Crystal & System & Functional & Remark & Electron collisional ionisation rate coefficient in a Maxwellian plasma with kT_e = 2 eV [m³/s] & Electron collisional ionisation rate coefficient in a Maxwellian plasma with kT_e = 3 eV [m³/s] & Electron collisional ionisation rate coefficient in a Maxwellian plasma with kT_e = 5 eV [m³/s] & Electron collisional ionisation rate coefficient in a Maxwellian plasma with kT_e = 10 eV [m³/s] \\
\hline
gaseous W(NtBu)2(NMe2)2 & name: bis(tert-butylimido)bis(dimethylamido)tungsten (BTBMW) & binary-encounter-Bethe (BEB) theory on G0W0 levels//ωB97X-D3(BJ) & not checked against measurements & 2e-15 & 1.3e-14 & 7.7e-14 & 3.8e-13 \\
gaseous Pd(acac)2 & name: bis(acetylacetonato)palladium & binary-encounter-Bethe (BEB) theory on G0W0 levels//ωB97X-D3(BJ) & not checked against measurements & 1.2e-15 & 8.7e-15 & 5.2e-14 & 2.6e-13 \\
gaseous NbCl5(PMe3) & name: pentachloro(trimethylphosphine)niobium & binary-encounter-Bethe (BEB) theory on G0W0 levels//ωB97X-D3(BJ) & not checked against measurements & 8.1e-16 & 7.3e-15 & 5e-14 & 2.6e-13 \\
gaseous ScMe & name: methylscandium & binary-encounter-Bethe (BEB) theory on G0W0 levels//ωB97X-D3(BJ) & not checked against measurements; spin-contaminated & 2.1e-15 & 8.3e-15 & 3e-14 & 9.7e-14 \\